{"compound": "GeSb2SeTe3", "system": "nanosheet, uniaxial strain of -0.5% parallel to the shortest primitive vector", "method": "GLLB-SC", "calculated minimum direct band gap [eV]": 0.757}
{"compound": "trigonal MoWS3Se", "space_group": "P3m1, #156", "system": "at 2 GPa", "method": "DFT-LDA", "calculated minimum direct band gap [eV]": 1.716}
{"compound": "rhombohedral LiCsClBr", "space_group": "R3m, #160", "method": "PET-OMat-S+D3(BJ) (machine-learned potential)", "atomic volume [Å3/atom]": 29.0}
{"compound": "monoclinic Zr2HfSiO8", "space_group": "C2/m, #12", "method": "DFT (PBEsol)", "formation energy per atom [eV atom⁻¹]": -3.20}